DFT results

breakdown of CCO already adsorbed on platinum (111) into CO* and adsorbed C | r²SCAN+rVV10//rev-vdW-DF2 (remark: not checked against measurements) | ΔrE for separately adsorbed species -0.85 eV